Calculated properties

The complex formed by substitutional C on the B site and substitutional C on the B site (CB–CB) in h-BN (P6_3/mmc) (spin-1/2 center in the +1 charge state, approximate point group C2v, lattice fixed to experiment) was studied in PBEsol on HSE06 geometries, where its N↑ − N↓ summed over all B atoms equals 0.21 electrons, its N↑ − N↓ summed over all C atoms equals 0.55 electrons and its N↑ − N↓ summed over all N atoms equals 0.23 electrons.